Calculations on HgSrN (space group P42/mmc) with DFT-PBEsol yield a bulk elastic modulus of 63 GPa.
Calculations on TiMo (space group Cmmm, #65) (+3% strain along the [001] axis, no transverse cell relaxation) with EAM (force field) (remark: doubtful: it relaxed to a cell whose proportions differ from the given one's by over 8%) yield a lowest zone-center optical phonon frequency (negative if imaginary) of 98.78 cm-1.